one adsorbed Ag atom on an Rh(111) substrate by DFT-PBEsol -> adatom–Rh bond length (shortest) at the most stable site 2.68 Å, perpendicular height over the clean surface's highest atom, in the most favorable site 2.17 Å, net Bader charge at the lowest-energy adsorption site 0.12 e, magnitude of the Hirshfeld atomic spin population N↑ − N↓ of the adatom at the minimum-energy site 0.00 μ_B, E_hcp − E_fcc 0.028 eV